compound & space group & system & functional & remark & directional harmonic mean hole mass ⟨1/m$_h$*⟩⁻¹ [mₑ] \\
\hline
PbCd2S3 & Imm2 & - & PBE & doubtful & 1.327 \\
In5GaTe2Se4 & - & sheet, +3% biaxial strain in its plane & revPBE & - & 2.353 \\